Simulation summary

PET-OMat-S (machine-learned potential) gives neutral arsenic on the zinc site in ZnSiPAs (R3m) (relative to the pure elements, supercell of 28 atoms) a formation energy of 1.95 eV.

rev-vdW-DF2 predicts that neutral molybdenum on the tellurium site (next to 3 W) in WMoTe₄ (P6̄m2) (relative to the pure elements, supercell of 24 atoms) has a formation energy of 3.91 eV.

DFT-PBE gives substitutional palladium on the silver site (site 2 of 3) in MgAg₅Cd₄ (P4/mmm) (dopant: Pd, 10%) a density of states within about 0.4 eV of the Fermi level of 0.267 states/eV per atom.

DFT-PBE gives substitutional selenium on the chlorine site (9-fold site) in BaSrF₂Cl₂ (Imma) (1 of 8 replaced) a substitution energy of 3.31 eV.

rigid-ion Morse (force field) predicts that a (010)-oriented MgZn₃O₄ surface (Cm) (6.6-Å-thick slab) has a surface energy of 1.27 J/m2.

DFT-r2SCAN predicts that ThWB4 (Cmmm) has a density of states within about 0.4 eV of the Fermi level of 0.296 states/eV per atom.

rev-vdW-DF2 gives a 2D sheet of orthorhombic SnS (Pnma) (number of layers: 2) an ionization potential of 4.61 eV. When SnS (Pnma) is measured, the ionisation energy is 4.71 eV (single crystal, 300 K, XPS).

DFT-PBEsol predicts that a (010)-oriented CdZnO₂ surface (Cm) (5.1-Å-thick slab) has an ionization potential of 5.88 eV.

vdW-DF-cx predicts that a 2D sheet of HfSSe (P6₃mc) (thickness 1 layer) has a calculated smallest direct gap of 1.231 eV.

DFT-PBE gives Al₂CS (R3m) (-2% biaxial strain in the (0001) plane, indexed on the ordered cell) a lattice constant a of 3.386 Å and a lattice constant c of 18.38 Å.

DFT-PBEsol gives a (001)-oriented HfVO₄ surface (P2₁) (9.9-Å-thick slab) a magnetic moment of 0.17 μB/atom.

DFT-PBEsol predicts that rock-salt NbC (Fm-3m) has a density of states within about 0.2 eV of the Fermi level of 0.358 states/eV per atom and a mean Fermi velocity of 8.246 10⁵ m/s.

DFT-PBE gives a (010)-oriented Ru₂Pt surface (Immm) (3.8-Å-thick slab) a work function of 5.17 eV.

MACE-MPA-0 (machine-learned potential) gives Sb substituting for Pd (site 3 of 3) in PdSe (P42/m) (1 in 16) a substitution energy of 0.33 eV.

DFT-PBE predicts that HfZrN2 (P4/mmm) (remark: doubtful: it includes the strain energy of another functional's geometry) has a formation energy of -1.78 eV/atom.

DFT-PBEsol gives neutral germanium on the sulfur site in GeSSe (C2) (36 atoms per supercell) a mean outward shift of the defect site's first shell of neighbours of -0.203 Å and a largest shift of a host atom of 0.588 Å.

DFT-r2SCAN gives a (100)-oriented CaNiZnP₂ surface (I4̄m2) (7.7-Å-thick slab) a surface energy of 0.87 J/m2.

DFT-PBEsol gives the neutral carbon vacancy (site 2 of 3) in Ta₃NbC₄ (Pmmm) (32 atoms per supercell) a density of states within about 0.4 eV of the Fermi level of 0.336 states/eV per atom.

DFT-PBE predicts that P substituting for C in rock-salt HfC (Fm-3m) (1 in 16) has a density of states within about 0.4 eV of the Fermi level of 0.152 states/eV per atom.

DFT-PBE predicts that LaY2NbO7 (Cmcm) (remark: doubtful: it includes the strain energy of another functional's geometry) has a formation energy of -3.35 eV/atom.

HSE03 gives the (010) surface of monoclinic HfO2 (P21/c) (5.2 Å film) a calculated band gap of 2.88 eV. In the lab, bulk HfO2 (monoclinic, P21/c) shows a band gap of 5.8 eV.

SevenNet-0 (machine-learned potential) gives Pt₆CoPdSi₈ (Pm) a shear modulus (Hill average) of 32.39 GPa, a Young's modulus (Hill average) of 91.08 GPa, a highest zone-centre vibration of the computed cell of 356.5 cm⁻¹, an energy of mixing from Pt3PdSi4 and Pt3CoSi4 in the P21/m structure of 1.471 meV/atom, a Poisson's ratio (Hill average) of 0.406 and a longitudinal speed of sound in a polycrystal of 4.334 km/s.

DFT (LDA) gives neutral vanadium on the manganese site in B2 VMn (32 atoms per supercell) a mean outward shift of the defect site's first shell of neighbours of 0.017 Å and a largest shift of a host atom of 0.017 Å.

DFT-PBE gives ScHfZr₂N (Cmc2₁) a volume of 19.1 Å³/atom.